La3BCCl3 (P-1)
functional: r²SCAN
nearest neighbours (B–C): 1.55 Å
nearest neighbours (La–C): 2.45 Å
nearest neighbours (La–Cl): 2.93 Å

K6I2Br3 (C2/m)
functional: r2SCAN+rVV10
nearest neighbours (K–Br): 3.28 Å
nearest neighbours (K–I): 3.46 Å

Ba2Ag2Ga (C2/m)
functional: r²SCAN
nearest neighbours (Ag–Ga): 2.68 Å
nearest neighbours (Ba–Ag): 3.38 Å

K2HgPu3O12 (P-1)
functional: r²SCAN
nearest neighbours (Pu–O): 1.77 Å
nearest neighbours (Hg–O): 2.01 Å
nearest neighbours (K–O): 2.68 Å

La2CoGa2 (P-1)
functional: r²SCAN
nearest neighbours (Co–Ga): 2.43 Å
nearest neighbours (La–Co): 2.87 Å

Mn3As (I4/mmm)
functional: r²SCAN
nearest neighbours (Mn–As): 2.67 Å
nearest neighbours (Mn–Mn): 2.67 Å

RaFeCm2S5 (I4cm)
functional: r²SCAN
nearest neighbours (Fe–S): 2.25 Å
nearest neighbours (Cm–S): 2.76 Å
nearest neighbours (Ra–S): 3.39 Å

Ba4Pt2Zn3 (C2/m)
functional: r²SCAN
nearest neighbours (Pt–Zn): 2.58 Å
nearest neighbours (Ba–Pt): 3.17 Å